Calculated properties

hydroxylated α-cristobalite SiO2(101) (single silanols, 4.9 OH/nm²), band of the O-H stretch of hydrogen-bonded OH bonded to Si (one mode per cell) at the reacting site after the step O-H* + Ru(EtCp)(dmpd) → O-Ru(EtCp)* + Hdmpd (dmpd = 2,4-dimethylpentadienyl), cell area 1.6 nm² by rev-vdW-DF2 (remark: not checked against measurements; the product may have lower forms) -> infrared intensity per cell for polarization perpendicular to the surface 24 km/mol